Computed values

compound, space group, case, functional, remark, result
beta-Si3N4, P63/m, "vacancy of N, on the N site with 3 Si neighbours at a mean 1.74 Å, net spin 1 μB at charge -2 and 0 μB at charge -3", HISS + one-dimensional multiphonon theory with HSE06 coupling, "a lower electronic state was found; the repulsion is overstated; such values missed their lab check badly, and real capture can be far faster", "σn (direct multiphonon, 300 K, q = -2) 2e-21 cm²"
4H-silicon carbide, -, "Pt interstitial (Ptᵢ), spin-polarized, total moment 1 μB at charge state -1 and 0 μB at charge state -2", r2SCAN + one-dimensional multiphonon theory with HSE06 coupling, "such values missed their lab check badly, and real capture can be far faster", "σn (direct multiphonon, 300 K, q = -1) 1.8e-18 cm²"
monoclinic hafnia, P2₁/c, "Co interstitial (Coᵢ), spin-polarized, total moment 2 μB at charge state +3 and 1 μB at charge state +2", HISS + one-dimensional multiphonon theory with HSE06 coupling, "the host also self-traps holes; the repulsion is overstated; such values missed their lab check badly, and real capture can be far faster", hole capture cross section by direct multiphonon emission at 300 K for the defect in charge state +2 1.8e-20 cm²
alpha-quartz SiO2, P3221, "Cd on Si's site, net spin 1 μB at charge +1 and 0 μB at charge 0", DD-r2SCAN + one-dimensional multiphonon theory with HSE06 coupling, "it has rearranged away from the named sites; the same atoms are lower as another defect; from an extrapolated curve; other routes probably dominate; such values missed their lab check badly, and real capture can be far faster", hole capture cross section by direct multiphonon emission at 300 K for the defect in charge state 0 3.2e-20 cm²
corundum (aluminum oxide), -, "Pd substitutional on Al (Pd_Al), spin-polarized, total moment 0 μB at charge state +1 and 1 μB at charge state 0", HISS + one-dimensional multiphonon theory with HSE06 coupling, "the carrier changes its orbital on the way; such values missed their lab check badly, and real capture can be far faster", hole capture cross section by direct multiphonon emission at 300 K for the defect in charge state 0 2.7e-22 cm²
InGaZnO4, P2/m, "Hg on Ga's site, with its cations ordered, net spin 1 μB at charge 0 and 0 μB at charge -1", HSE06 + one-dimensional multiphonon theory, "such values missed their lab check badly, and real capture can be far faster", "σn (direct multiphonon, 300 K, q = 0) 1.2e-17 cm²; σn (direct multiphonon, 150 K, q = 0) 3.5e-18 cm²; σn (direct multiphonon, 450 K, q = 0) 3.7e-17 cm²; direct multiphonon rate coefficient for electron capture at T = 300 K into the defect with initial charge q = 0 2.7e-10 cm³/s; Ea of the electron capture cross section around 300 K, defect initially in charge state 0 0.07 eV"
GaN (gallium nitride), -, "Pd substitutional on Ga (Pd_Ga), spin-polarized, total moment 3 μB at charge state 0 and 2 μB at charge state -1", r2SCAN + one-dimensional multiphonon theory with HSE06 coupling, "from an extrapolated curve; depends on where the coupling is taken; such values missed their lab check badly, and real capture can be far faster", "σn (direct multiphonon, 300 K, q = 0) 3.2e-18 cm²"
Ge (germanium), -, "substitutional Ag (Ag_Ge), spin-polarized, total moment 1 μB at charge state 0 and 2 μB at charge state -1", r2SCAN + one-dimensional multiphonon theory with HSE06 coupling, "the spin is unsure; the carrier changes its orbital on the way; depends on the cell's size; from an extrapolated curve; other routes probably dominate; such values missed their lab check badly, and real capture can be far faster", hole capture cross section by direct multiphonon emission at 300 K for the defect in charge state -1 4e-16 cm²